Simulation summary

ordered InSe0.5S0.5 (space group #44), sheet, 2-layer-thick film; PBEsol+D3(BJ); electron affinity 4.55 eV
Sc4C2Bi (space group #166), substitutional Pb on the Bi site (PbBi), substitution level 1/4; optB88-vdW; density of states within about 0.4 eV of the Fermi level 0.611 states/eV per atom
NiPS (space group #14); DFT-PBEsol (remark: without LO-TO splitting); highest zone-center phonon 421 cm⁻¹
Ba3NbFe2O9 (space group P-3m1), neutral Fe vacancy, 30-atom cell; DFT-HSE06; net spin moment of the cell 10 μB; largest spin moment on one atom 3.486 μB
NiTe (space group #160), sheet, 2-layer-thick film; mBEEF; work function 4.96 eV
CaY2Cu (space group #123); HISS; density of states within about 0.4 eV of the Fermi level 0.674 states/eV per atom
ScBN2(001) (space group #12), film 14.6 angstroms in thickness; r2SCAN+rVV10; ionization energy 4.28 eV
NbPdGe (space group #189), neutral interstitial H atom (H_i), 27-atom cell, chemical potentials of the pure elements; r2SCAN+SOC (remark: doubtful: it includes the strain energy of another functional's geometry); formation energy 0.40 eV
La2SnI2 (space group #164), sheet, 3-layer-thick film; rVV10; ionization energy 4.56 eV
MnO2(001) (space group #227), film 8.0 angstroms in thickness; DFT-HSE06 (remark: not the ground state); ionization energy 7.44 eV
HfRhPdSn(110) (space group #216), film 9.2 angstroms in thickness; DFT-HSE06; work function 4.18 eV
Ca2PtO4 (space group #65), neutral Ca vacancy (VCa), 28-atom cell, chemical potentials of the pure elements; DFT-PBEsol (remark: doubtful); formation energy 7.29 eV
ordered Ge0.5Si0.5C (space group #160); HSEsol; theoretical widest gap near the Fermi level 1.068 eV; theoretical gap between filled and empty levels 1.068 eV
MgPd2Ag6(001) (space group #12), film 18.0 angstroms in thickness; BLYP; work function 3.98 eV
AlSiO3, (10-10) film, ~8 Å thick, indexed on the ordered crystal's axes, outermost O replaced by S; DFT-HSE06; theoretical band gap 4.13 eV
Ga6Te5Se (space group #8), sheet, number of layers: 1; r2SCAN+D3(BJ); theoretical smallest direct gap 1.775 eV
Sr2Mn2SnO8 (space group C2/m), (110) surface, 5.2 Å film; DFT-HSE06; theoretical band gap 2.80 eV
Hf5Sn3 (space group #193), substitutional Sc on the Hf site (ScHf) (8-fold site), substitution level 1/20; DFT-HSE06; density of states within about 0.4 eV of the Fermi level 0.436 states/eV per atom
Sn4SiGe5 (space group Cm), In substituting for Sn (site 2 of 4), 1 in 12; DFT-r2SCAN; lattice constant a 14.13 Å; lattice constant b 4.193 Å; lattice constant c 10.48 Å; mean distance from the doped site to its 4 nearest neighbours 2.620 Å; change in volume per atom -0.234 %
Sr4RhAg, (010) film, about 14 Å thick (on the ordered crystal's own axes), with Ba for the outermost Sr; DFT-HSE06; theoretical band gap 0.00 eV
ScAlGe(100) (space group #12), film 16.4 angstroms in thickness; DFT (LDA); density of states within about 0.2 eV of the Fermi level 0.515 states/eV per atom
Y6PdBi2 (space group #189); DFT-PBEsol; formation energy -0.66 eV per atom
ordered Cs0.5K0.5CdP(11-20) (space group #164), film 4.4 angstroms in thickness; PBEsol+D3(BJ); electron affinity 1.17 eV
Ti5V3O16 (space group #1); WC (remark: doubtful: it includes the strain energy of another functional's geometry); energy of mixing from TiO2 and VO2 in the Pbca structure 20.25 meV/atom